Computed values

Within PET-OMAD-S (machine-learned potential), the (100) face of BeCd₃S₄ (I4̄2m) (slab thickness = 14.0 Å) is found to have a surface energy of 1.08 J/m². The (100) face of HfN₂OZr (I4mm) (slab thickness = 6.0 Å) was studied in TM (remark: doubtful: it includes the strain energy of another functional's geometry), where its surface energy equals 1.25 J/m². The (100) face of Co₂Ga₂Y (I4/mmm) (slab thickness = 6.0 Å) was studied in HSEsol (remark: doubtful: it includes the strain energy of another functional's geometry), where its surface energy equals 2.20 J/m². The (001) face of Hf₄N₄Ti (I4/m) (slab thickness = 4.5 Å) was studied in WC (remark: doubtful: it includes the strain energy of another functional's geometry), where its surface energy equals 1.88 J/m². The (010) face of AuSbSrTe₃ (P2₁/m) (slab thickness = 11.0 Å) was studied in MACE-MPA-0 (machine-learned potential), where its surface energy equals 0.31 J/m². The (110) face of AuCu₂Zn (Pmmm) (slab thickness = 13.1 Å) was studied in r2SCAN+SOC (remark: doubtful: it includes the strain energy of another functional's geometry), where its surface energy equals 1.17 J/m². The (101̄0) face of β-F₆Na₂Th (slab thickness = 15.6 Å) was studied in HSE06, where its surface energy equals 0.25 J/m². The (100) face of Be₂HgS₆Zn₃ (C2) (slab thickness = 11.1 Å) was studied in HSE06, where its surface energy equals 0.49 J/m².